compound	symmetry	theory	bulk modulus [GPa]
Be6 Ni1 O8	Fm3̄m	HSE12	235